First-principles data

Calculations on the recoil ejection of HfCl3 from the surface of bare amorphous HfO$_2$ plus 5.0 HCl/nm² (kick along the outward normal to the entire HfCl$_3$ group with the ligands it shares with neighbours, 3 Hf–O and 2 Cl–Hf surface bonds, Hf 2.27 Å beneath the top atom, cell area 1.19 nm², 0 K) with PBEsol on r2SCAN geometries (remark: not checked against measurements; a learned potential made the glass) yield a frozen-fragment dissociation energy for loss of neutral HfCl$_3$ of 12.81 eV.